Formula & Space group & Method & E$_f$ [eV atom⁻¹] \\
\hline
Al2SbAs & P-4m2 & GGA-PBEsol & -0.24 \\